{"compound": "Ta2MoSi2C5", "space_group": "P3m1", "method": "DFT (r2SCAN)", "mean density of states in a window of roughly ±0.4 eV centred on EF [states/eV per atom]": 0.412}
{"compound": "MoPt6Ni5", "space_group": "Cmmm", "method": "DFT (PBEsol)", "mean density of states in a window of roughly ±0.4 eV centred on EF [states/eV per atom]": 1.233, "spin polarisation of the electronic states near the Fermi level [%]": -21.60, "highest spin moment of any atom [μ_B]": 0.509}